{"compound": "(101̄0) surface of AlN with one OH group bonded to each outermost aluminum and one hydrogen atom to each outermost nitrogen", "system": "gain peak (mostly the symmetric C-H stretch of CH3 bonded to Si) in the infrared difference spectrum (after less before, reacting groups only, field normal to the surface, 20 cm-1 line width) of the step O-H* + SiMe3(NMe2) → O-SiMe3* + HNMe2, simulation cell of 0.9 nm²", "method": "r²SCAN+rVV10", "remark": "the product may have lower forms", "band position (harmonic approximation) [cm⁻¹]": 3006}
{"compound": "O vacancy near the o-Hf₀.₅Zr₀.₅O₂(100)/a-Al₂O₃ interface", "system": "interface 2, depth 0.1 Å into a-Al₂O₃, CN(Al) = 2, CN(Hf) = 1, CN(Zr) = 1", "method": "hybrid DFT (HSE06)", "remark": "one site in one model; this method missed its lab check", "effective correlation energy U_eff at charge state 0 [eV]": 0.94}
{"compound": "isolated Cl adatom on Mg(0001)", "method": "transition-state theory on RPBE with r²SCAN+rVV10's prefactor", "remark": "the same calculation in r2SCAN+rVV10 missed its lab check on barriers; only a scale, as the barrier is under 3 kT", "hop frequency per pathway in the easiest direction at 250 °C [s⁻¹]": 2.7e+11, "hop frequency per pathway in the easiest direction at 400 °C [s⁻¹]": 4.4e+11}
{"compound": "Ce-doped antipolar orthorhombic Pbca Hf₀.₅Zr₀.₅O₂ with 12.5% of the cation sites occupied by Ce", "system": "epitaxially strained to the (001) plane of the polar phase at 0% biaxial strain, in its own lowest-energy orientation, single Hf₁₄Zr₁₄Ce₄O₆₄ SQS", "method": "HSE06 on r²SCAN+rVV10 geometries", "remark": "not checked against measurements", "calculated bandgap energy (counting any defect levels) [eV]": 4.0}
{"compound": "WSi2", "space_group": "I4/mmm", "system": "F trapped at a vacancy of Si, F next to 1 W and 4 Si, including the vacancy's formation, F taken from F2 gas, removed Si referred to the pure element", "method": "DFT (r2SCAN)", "remark": "not checked against measurements; vacancy energies converge slowly with the cell's size in this crystal", "solution energy without ZPE correction [eV]": 0.49, "ZPE-corrected solution energy [eV]": 0.51}
{"compound": "amorphous ternary oxide containing gallium and zinc in a mole ratio of 2 to 1", "system": "Ga atom (bonded to 4 O; to 5 O without the defect; 3.48 Å from the defect) at an O vacancy holding two H (charge +2; as one H on metal and a hydroxyl; the missing O was bonded to 2 Ga and 2 Zn; nearest metals Ga at 1.7 Å, Ga at 2.3 Å, Zn at 2.4 Å, Zn at 2.5 Å and Ga at 3.5 Å)", "method": "LAK on r²SCAN geometries", "remark": "such values missed their lab check; a learned potential made the glass", "NQCC C_Q for Ga-71 [MHz]": 19.4}
{"compound": "an Al vacancy with added 3 H near the interface of amorphous Al2O3 on amorphous InGaZnO4", "system": "1.8 Å into the amorphous Al2O3 from interface 1", "method": "hybrid DFT (HSE06)", "remark": "one site in one model; includes a wider rearrangement of the stack; not checked against measurements", "passivation reaction energy at the midgap Fermi level of amorphous InGaZnO₄, chemical potential set by H₂ molecules (negative if exothermic) [eV]": -8.01}
{"compound": "monoclinic HfO2", "space_group": "P21/c", "system": "Al on Hf's site next to La on Hf's site, charge -2, atom: Al with 6 O at 1.83 to 2.15 Å, part of the defect", "method": "HSE06 ΔSCF on r²SCAN geometries", "remark": "such values missed their lab check, which had only other elements", "ΔE_B(Al 2p) relative to Al_Hf (q = -1) [eV]": -0.49}
{"compound": "bare W(110) surface", "system": "C atom (bonded to 3 C, and to W of the surface) of intact adsorbed Ru(EtCp)2, coverage = 0.88/nm2", "method": "r²SCAN+rVV10", "remark": "partly dissociated, with a bond stretched by over 18%", "shortest C-C bond distance [angstrom]": 1.50, "length of the longest carbon–carbon bond [angstrom]": 1.54, "carbon–tungsten bond distance to the surface [angstrom]": 2.20, "vertical position with respect to the top non-H surface atom prior to adsorption [angstrom]": 2.2}
{"compound": "H-covered Ge(111)", "system": "reaction SiCl2(g) + H* → SiHCl2* (insertion in a surface bond) at a surface Ge atom, 1.25 nm² cell", "method": "transition-state theory on HSE06-D3(BJ)//r²SCAN+rVV10", "remark": "not checked against measurements", "lg(r/s⁻¹) per free surface site, gas → TS, 1 Torr, 300 °C": 2.3, "lg(r/s⁻¹) per free surface site, gas → TS, 1 Torr, 400 °C": 2.2, "lg(r/s⁻¹) per free surface site, gas → TS, 1 Torr, 500 °C": 2.1, "log10(k/s⁻¹) from the adsorbed state at 300 °C": 7.8, "log10(k/s⁻¹) from the adsorbed state at 400 °C": 8.5, "log10(k/s⁻¹) from the adsorbed state at 500 °C": 9.0}
{"compound": "h-BN", "system": "(O_N + O_N) complex, at the measured lattice, charge -1, C1 symmetry, atom: the defect's O with the shorter distance to its nearest B, with 2 B as neighbours", "method": "DFT (r2SCAN)", "maximum eigenvalue of the atom's 3×3 on-site Hessian block (all other atoms frozen) [eV/Å²]": 54.1, "middle eigenvalue of the on-site force-constant matrix with all other atoms held fixed [eV/Å²]": 27.8, "on-site IFC (softest axis, other atoms fixed) [eV/Å²]": 6.11}
{"compound": "N vacancy plus F close to the interface between Al₂O₃ and the (0001) face of Al₀.₂₅Ga₀.₇₅N", "system": "at a depth of 1.5 Å in Al₀.₂₅Ga₀.₇₅N, measured from interface 1 between its Ga face (0001) and Al₂O₃", "method": "HISS", "remark": "one site in one model; the defect moves or rebonds away from this site; a lower state of another sort isn't counted; not checked against measurements", "energy gain upon attaching an isolated fluorine atom with the electron chemical potential at the VBM of Al₀.₂₅Ga₀.₇₅N [eV]": 2.58}
{"compound": "aqueous-phase Si-O bond-breaking reaction between the H₂PO₄⁻ anion and Si(OH)₂F-OH", "system": "associative pathway, 3 additional explicit waters, etchant concentration 1 mol/L", "method": "LC-ωPBE-D3(BJ)/SMD//B3LYP-D4", "remark": "this method missed its lab check; the change with temperature is unreliable", "log10 of the per-bond transition state theory rate in s⁻¹ at 80 °C in 1 M etchant": 7.4, "log10 of the per-bond transition state theory rate in s⁻¹ at 160 °C in 1 M etchant": 6.6}
{"compound": "Zn/Zr co-substituted wurtzite AlN with cation-site fractions of 16.7% Zn and 16.7% Zr", "system": "(0001) film, ε_xx = ε_yy = -2%, single SQS cell (Al₃₂Zn₈Zr₈N₄₈), lowest unconstrained switching pathway found, 48 f.u. switched", "method": "r²SCAN+rVV10", "V‡ per cation site [Å³]": 22.51, "c/a ratio at the saddle point": 1.654, "calculated bandgap energy (at the transition state) [eV]": 2.0}
{"compound": "Al(N(CH3)2)2(iPr-amd) adsorbed on Al-terminated Ni2Al3(10-11)", "system": "iPr-amd: N,N'-diisopropylacetamidinate", "method": "r²SCAN+rVV10//rev-vdW-DF2", "remark": "the same calculation in rev-vdW-DF2 missed its lab check", "binding energy to the surface (negative if bound) [eV]": -2.74, "formation energy relative to Al(s), CH₄(g), NH₃(g) and H₂(g) [eV]": 7.40}
{"compound": "TaBr(ad) → Ta(ad) + Br(ad) on the Si-terminated TaSi₂(101̄2) slab pre-dosed with 3.9 Cl per nm²", "system": "A = 1.53 nm²", "method": "optB88-vdW//rev-vdW-DF2", "remark": "the same calculation in rev-vdW-DF2 missed its lab check on clean surfaces' barriers; the layer rearranges into a higher form than its reference, and a lower one may exist; only an estimate, as no saddle converged", "forward activation barrier from the adsorbed reactant [eV]": 1.85}
{"compound": "cubic Y₂O₃", "space_group": "Ia3̄", "system": "Si_Y, Y site in a shell of 6 O, mean radius 2.28 Å, charge states +1 and 0 with net moments of 0 μB and 1 μB respectively", "method": "DD-r²SCAN + one-dimensional multiphonon theory with HSE06 coupling", "remark": "one charge is never the lowest (negative U); the carrier changes its orbital on the way; from an extrapolated curve; near or past the s-wave limit, so it only shows fast capture; depends on where the coupling is taken; such values missed their lab check badly, and real capture can be far faster", "electron capture cross-section σ_n at 300 K via direct multiphonon emission, defect charge q = +1 before capture [cm²]": 1.2e-12}
{"compound": "ZB AlN containing 4.17% indium and 4.17% yttrium (cation basis)", "system": "stress-free, Al₄₄In₂Y₂N₄₈ SQS supercell, one configuration", "method": "DFT (r2SCAN)", "remark": "not checked against measurements", "unit-cell dimension a [angstrom]": 4.432}
{"compound": "NbC", "space_group": "Fm3̄m", "system": "sheared along [11̄0] on (110), cell otherwise free to relax", "method": "DFT (r2SCAN)", "remark": "past the first instability in r2SCAN", "smallest niobium–carbon separation at maximum stress between atoms that were neighbours at zero strain [angstrom]": 2.11, "length of the longest original Nb–C bond at the stress maximum [angstrom]": 2.56}
{"compound": "a-In–Ga–Zn–O with cation ratio In:Ga:Zn = 2:1:1", "system": "O atom (bonded to 1 In, 1 Ga and 1 Zn; 3.23 Å from the defect) at interstitial H (charge -1; as H on metal; nearest metals In at 1.8 Å, In at 1.9 Å, Zn at 2.7 Å, Zn at 3.0 Å and In at 3.2 Å)", "method": "HSE06 on r²SCAN geometries", "remark": "such values missed their lab check; a learned potential made the glass; usually not the lowest form at this charge", "¹⁷O C_Q [MHz]": 2.02}
{"compound": "initially bare NiAl(110), after adsorbing 26.0 O per nm²", "system": "0.92 nm² cell", "method": "RPBE//r²SCAN+rVV10", "remark": "a rebuilt layer, which a real surface needn't reach; its electronic state is in doubt; r2SCAN+rVV10 missed its lab check on level shifts", "φ [eV]": 5.73, "work-function difference, modified minus unmodified surface [eV]": 1.11}
{"compound": "elementary step Al(CH₃CH(CH₂)CH₃)2* + Ti(CH₃)Cl₃* → Al(CH₃CH(CH₂)CH₃)2Cl* + Ti(CH₃)Cl₂* over Al₃Ti(110) with Al termination", "method": "RPBE//rev-vdW-DF2", "remark": "this method puts whole depositions too far uphill", "energy of reaction with all species adsorbed separately [eV]": 0.41}
{"compound": "reaction Ni(Me-amd)2(g) + 7 CH3CH2OH(g) → Ni(s) + 7 CH2CHOH(g) + 2 N2(g) + 8 CH4(g)", "system": "Me-amd: N,N'-dimethylacetamidinate", "method": "RPBE//rev-vdW-DF2", "remark": "this method missed its lab check, putting depositions too far uphill", "reaction energy without zero-point or thermal corrections [eV]": -0.27, "ΔG_rxn (200 °C, each gas at 1 bar) [eV]": -7.24, "ΔG_rxn (300 °C, each gas at 1 bar) [eV]": -8.49, "ΔG_rxn (400 °C, each gas at 1 bar) [eV]": -9.73}
{"compound": "ferroelectric Pca2_1 Hf₀.₅Zr₀.₅O₂(001) film sandwiched between Ta-terminated TaN(111) electrodes under short-circuit conditions", "system": "8 cation planes thick, ordered alloy, rock-salt TaN strained to fit the film, abrupt single-domain model, polarization counted from cubic fluorite, with 1/2 N added for each outermost cation at its top interface, polarized toward the top interface, at the interface that the polarization points toward", "method": "r²SCAN+rVV10", "remark": "not checked against measurements; an electrode reconstructed; the film became distorted at an interface; the film reconstructed here", "height of the first electrode layer above the film's outermost cations [angstrom]": 2.79, "out-of-plane buckling of the electrode's atomic layer adjacent to the film [angstrom]": 0.27, "Bader charge per unit area of the electrode half nearer the interface [e/nm²]": 9.38, "average Bader charge per N atom in the film's outermost N layer [e]": -1.73, "average Bader charge per O atom in the film's outermost O layer [e]": -1.33, "maximum height of the film's N atoms above its outermost cation plane [angstrom]": 1.44}